- aniline adsorbed on Si(111), with one F on each top Si atom, coverage 0.87 per nm², intact: HSE06-D3//r²SCAN+rVV10 (remark: not checked against measurements; the gap nearly closes, so it's sensitive to the cell and method; an idealized termination) ΔE_ads (negative means binding) -0.38 eV
- TiBr4 adsorbed on Al-terminated Al3Ti(110) precovered with 7.1 Br per nm², 1.4 nm² cell: optB88-vdW//rev-vdW-DF2 (remark: the same calculation in rev-vdW-DF2 missed its lab check on clean surfaces; the surface itself rearranges; the layer has a lower arrangement that the search missed; may include a further rebuilding of the surface) binding energy to the surface (negative if bound) -0.60 eV
- Ru(C6H6)(chd) adsorbed on Al-terminated RuAl(100) precovered with 1.9 CH3CH(CH2)CH3 per nm², 1.61 nm² cell, chd: 1,3-cyclohexadiene: optB88-vdW//rev-vdW-DF2 (remark: the same calculation in rev-vdW-DF2 missed its lab check on clean surfaces) binding energy to the surface (negative if bound) -0.98 eV
- Ru(Me-amd)2(CO)2 adsorbed on Ru(0001) precovered with 1.9 Me-amd per nm², 1.59 nm² cell, Me-amd: N,N'-dimethylacetamidinate: RPBE//rev-vdW-DF2 (remark: the same calculation in rev-vdW-DF2 missed its lab check on clean surfaces) binding energy to the surface (negative if bound) 1.78 eV, adsorption energy penalty vs. the clean surface (positive = weaker binding) 2.57 eV